First-principles data

DD-RSH-CAM gives the Bi_As defect in zinc-blende AlAs in F-43m a distance from the Bi atom to its nearest neighbour, Al (charge +1) of 2.64 Å, a displacement of the Bi atom from the lattice site (charge +1) of 0.06 Å, a distance from the Bi atom to its nearest neighbour, Al (charge 0) of 2.62 Å and a displacement of the Bi atom from the lattice site (charge 0) of 0.00 Å.